Computed values

* Bi2O2Se (100) [C2/c, monoclinic], 8.3 Å film: vdW-DF2 (remark: doubtful: it includes the strain energy of another functional's geometry) surface energy 0.32 J/m²
* Hf4InN3 [P63/mmc, hexagonal], In_Hf^0 (6-fold site), 48-atom cell: PBEsol density of states within about 0.4 eV of the Fermi level 0.238 states/eV per atom
* ScHfIr2 (100) [I4/mmm, tetragonal], 4.4 Å film: r2SCAN+D3(BJ) (remark: doubtful: it includes the strain energy of another functional's geometry) surface energy 2.19 J/m²
* SnGeSi5C [I-4, tetragonal]: PBE0 volume 18.5 Å³ per atom
* Bi2Sb4S2Te7 [P3m1], neutral Sb-on-S antisite (6-fold site), 45-atom cell: HSE06+D3(BJ) (remark: doubtful: a missing or small moment may come from starting with too little spin, or none) calculated gap between filled and empty levels 0.000 eV
* MoCoGa [F-43m, cubic], Ir_Co, 1 in 8: HSE06 substitution energy -0.89 eV
* Sc5NO5 [C2/m], (100) surface, 9.4 Å film: HISS (remark: doubtful: it includes the strain energy of another functional's geometry) surface energy 2.51 J/m²
* Y2Cr2CSi2 [C2/m, monoclinic], Ge_Si, 1 in 8: PBEsol density of states within about 0.4 eV of the Fermi level 0.492 states/eV per atom
* Sc4Pd2NiZn [R-3m, rhombohedral]: PBEsol volume 17.1 Å³ per atom
* TiMoTe4 [P-3m1, trigonal], As_Te (site 1 of 4), 1 in 24: rev-vdW-DF2 substitution energy 0.74 eV
* Ga7NP3As3 [Cm, monoclinic], Sb_P (site 2 of 3), 1 in 9: mBEEF (remark: doubtful: it includes the strain energy of another functional's geometry) substitution energy 1.06 eV
* SiS2 [Pna21, orthorhombic]: HSE06 calculated smallest direct gap 4.343 eV
* IrSnSe4 [C2/m, monoclinic]: r2SCAN+D3(BJ) lattice constant a 11.51 Å, lattice constant b 3.710 Å, lattice constant c 6.650 Å
* Rb2MoCl4Br2 [I4/mmm, tetragonal]: PET-OMat-S (machine-learned potential) shear modulus (Hill average) 4.34 GPa, Young's modulus (Hill average) 11.34 GPa, highest zone-centre vibration of the computed cell 301.7 cm⁻¹, Poisson's ratio (Hill average) 0.307, longitudinal speed of sound in a polycrystal 2.178 km/s, transverse speed of sound in a polycrystal 1.149 km/s
* B6P5As [Cm, monoclinic], V_P^0 (site 4 of 5), 24-atom cell: rev-vdW-DF2 (remark: doubtful: the cell, or its vacuum, may be too small for this result) calculated widest gap near the Fermi level 0.554 eV, calculated gap between filled and empty levels 0.554 eV
* Tl4InI5 (010) [Immm, orthorhombic], 3.4 Å film: r2SCAN+rVV10 surface energy 0.20 J/m²
* SrHSBr (11-20) [P63mc, hexagonal], 9.3 Å film: rev-vdW-DF2 electron affinity 2.66 eV
* HgNO3I [Pnma, orthorhombic], isolated sheet, 1 layer: HSE06+D3 cleavage energy 0.16 J/m²
* In2AlAs3 [P63mc]: HSE06 calculated band gap 0.98 eV
* vacancy-ordered double perovskite Rb2TeI6 [P4/mnc], neutral Rb vacancy, 36-atom cell, from the pure elements: PET-OMat-S (machine-learned potential) defect formation energy 3.40 eV
* Zr3CrO [Cmcm, orthorhombic]: LDA volume 15.5 Å³ per atom
* Nb7Rh6 [R-3m, rhombohedral]: PBEsol energy of formation -0.38 eV per atom
* HfAu2Al (10-10) [P63/mmc, hexagonal], 3.8 Å film: WC (remark: doubtful: it includes the strain energy of another functional's geometry) surface energy 1.96 J/m²
* MgRh4Ge6 (001) [I-42m, tetragonal], 4.5 Å film: rev-vdW-DF2 (remark: doubtful: it includes the strain energy of another functional's geometry) surface energy 1.38 J/m²